DFT results

ScPd5Zn2 (space group I4/mmm) was studied in DFT-r2SCAN, where its average Bader volume of Sc equals 10.1 Å^3, its average Bader volume of Pd equals 17.4 Å^3 and its average Bader volume of Zn equals 11.0 Å^3.
Ca12Ni6In (space group Im-3, No. 204) was studied in DFT-r2SCAN, where its n(Ni 3d) per atom summed over filled states equals 9.1, its EF-referenced center of mass of the occupied Ni 3d partial DOS equals -1.50 eV, its n(In 5s) per atom summed over filled states equals 1.7, its EF-referenced center of mass of the occupied In 5s partial DOS equals -5.08 eV, its n(In 5p) per atom summed over filled states equals 3.6 and its EF-referenced center of mass of the occupied In 5p partial DOS equals -1.09 eV.